Computed values

1. tetragonal C29H32N4O4 [I-4]: r2SCAN+rVV10 shifted to the HSE06 gap refractive index at 589 nm (across c) 1.75, refractive index at 589 nm (along c) 1.85
2. tetragonal ScRhAl5 [P4/mmm]: r²SCAN states at the Fermi level per eV per atom of its element (Sc 3d) 0.57, states at the Fermi level per eV per atom of its element (Rh 4d) 0.28, states at the Fermi level per eV per atom of its element (Al 3p) 0.20
3. RbCrP2Se7 [C2]: r2SCAN+rVV10 shifted to the HSE06 gap refractive index at long wavelengths 2.53, electronic permittivity 6.39, refractive index at 589 nm 2.82, birefringence at long wavelengths 0.230, birefringence at 589 nm 0.381, onset of direct absorption at 1 per μm 2.47 eV
4. trigonal AgRhIrO6 [P-31c]: r²SCAN mean Bader basin volume (Ag) 15.4 Å³, mean Bader basin volume (Rh) 10.6 Å³, mean Bader basin volume (Ir) 10.9 Å³, mean Bader basin volume (O) 11.5 Å³
5. tetragonal Ni5CuSb2 [I4/mmm]: r²SCAN absorption of a small sphere in water (400 to 700 nm) 20 μm²/μm³, absorption of a small sphere in water (700 to 1350 nm) 4.7 μm²/μm³
6. cubic Sc6Rh7Al16 [Fm-3m]: r²SCAN volume 16.0 Å³/atom
7. orthorhombic Cu2HgGeTe2Se2 [Fmm2]: r2SCAN+rVV10 states at the Fermi level per eV per atom of its element (Cu 3d) 0.038, states at the Fermi level per eV per atom of its element (Hg 5d) 0.003, states at the Fermi level per eV per atom of its element (Ge 4s) 0.005, states at the Fermi level per eV per atom of its element (Ge 4p) 0.004, states at the Fermi level per eV per atom of its element (Te 5s) 0.00, states at the Fermi level per eV per atom of its element (Te 5p) 0.051
8. tetragonal Sc4AuGa3 [P4/mmm]: r²SCAN volume 18.9 Å³/atom
9. monoclinic Ba(SeH)I [C2/m]: r2SCAN+rVV10 mean electron effective mass 0.93 m_e
10. monoclinic Mg3FeCl8 [C2/m]: HSE06 sizes of the largest moments within atomic spheres (Fe) 3.62 μB
11. RaSrBiI [R3m]: r2SCAN+rVV10 shifted to the HSE06 gap calculated onset above band gap 0.03 eV, onset of direct absorption at 10 per μm 1.90 eV, direct absorption at 589 nm 14 per μm, efficiency of an ideal solar cell 0.5 μm thick by direct absorption 30.9 %
12. TlAc4I5 [C2/m]: r2SCAN+rVV10 volume 43.7 Å³/atom
13. tetragonal V2FeAl [I4/mmm]: r²SCAN wavelength (dip in reflectance) 580 nm, reflectance (dip in reflectance) 51 %
14. tetragonal BiAl2S4 [P4/nnc]: HSE06 calculated band gap 3.38 eV
15. monoclinic La4SiPBr2 [P2/m]: r2SCAN+rVV10 plasma frequency 3.17 eV, rms Fermi velocity 4.91 ×10⁵ m/s, resistivity times mean free path 25.7 ×10⁻¹⁶ Ω m², lowest plasma frequency 2.24 eV, highest plasma frequency 3.62 eV, resistivity times mean free path along best axis 20.3 ×10⁻¹⁶ Ω m²
16. tetragonal Sr2Au3ZnAl4 [P-4m2]: r²SCAN width of hyperbolic range 0.00 eV, mean interband ε2 from 800 to 2500 nm 32
17. tetragonal Ni4ZnGa3 [P4/mmm]: r²SCAN mean interband ε2 from 800 to 2500 nm 5.1
18. monoclinic CsPTeSe3 [C2/m]: r2SCAN+rVV10 mean Bader basin volume (Cs) 36.9 Å³, mean Bader basin volume (P) 14.6 Å³, mean Bader basin volume (Te) 37.6 Å³, mean Bader basin volume (Se) 34.0 Å³
19. tetragonal AuIn5Se8 [P-42m]: r2SCAN+rVV10 formation energy -0.58 eV/atom
20. tetragonal La2Ni4ZnAs3 [P-4m2]: r²SCAN electrons per atom (filled shells, Zn 3d) 10, band centre from the Fermi level (filled shells, Zn 3d) -7.60 eV, electrons per atom (filled shells, As 4s) 1.5, band centre from the Fermi level (filled shells, As 4s) -11.76 eV, electrons per atom (filled shells, As 4p) 3.8, band centre from the Fermi level (filled shells, As 4p) -4.04 eV
21. RbKEu2Bi2 [P4mm]: r2SCAN+U mean spins with what they induce (Eu) 6.96 μB
22. orthorhombic Rb2SnO2 [P212121]: r2SCAN shifted to the HSE06 gap onset of direct absorption at 1 per μm 3.02 eV, calculated onset above band gap 0.00 eV, onset of direct absorption at 10 per μm 3.34 eV, direct absorption at 589 nm 0.00 per μm, efficiency of an ideal solar cell 0.5 μm thick by direct absorption 4.2 %
23. BiAlO3 [I4/mcm]: r2SCAN shifted to the HSE06 gap refractive index at 589 nm (across c) 2.63, refractive index at 589 nm (along c) 2.61
24. Cs2ReBr4Cl2 [C2/m]: r2SCAN+rVV10 volume 31.9 Å³/atom